First-principles data

## LaGe2Al2 (I4/mmm)
r2SCAN results
electron-phonon resistivity at 300 K: 43.9 μΩ cm

## AuZn3 (P63/mmc), lattice fixed to that of PdZn3
PBEsol results
electron-phonon resistivity at 300 K: 4.7 μΩ cm

## SrIn5 (P6/mmm)
PBEsol results
electron-phonon resistivity at 300 K: 31.8 μΩ cm

## AlTiPt6 (P4/mmm), lattice fixed to that of MgTiPt6
r2SCAN results
electron-phonon resistivity at 300 K: 32.8 μΩ cm

## MgPt2In (I4/mmm)
PBEsol results
electron-phonon resistivity at 300 K: 4.1 μΩ cm

## Cu2SnSiP4 (I-4)
r2SCAN results
electron-phonon resistivity at 300 K: 32.2 μΩ cm

## AuCu2Zn (I4/mmm)
PBEsol results
electron-phonon resistivity at 300 K: 4.0 μΩ cm

## ordered Sc2In0.5Al0.5 (P-6m2)
r2SCAN results
electron-phonon resistivity at 300 K: 73.9 μΩ cm